{"formula": "Pb₇S₅SeTe", "sg": "Imm2", "case": "V_S⁰ (site 2 of 5), 28-atom supercell", "xc": "r2SCAN", "average outward movement of the atoms coordinating the defect site [angstrom]": -0.061, "maximum host-atom displacement [angstrom]": 0.117}
{"formula": "zircon gadolinium orthovanadate", "case": "Ti_Gd, 1 out of 6", "xc": "PBEsol", "ΔE_sub [eV]": 3.8}
{"formula": "SrCa₂LaIr", "sg": "P2/m", "xc": "HSE06", "average DOS within approximately ±0.4 eV of the Fermi level [states/eV per atom]": 0.609}
{"formula": "Sn7GeS2Se4Te2", "sg": "I4mm", "xc": "PBEsol", "E_f [eV per atom]": -0.3}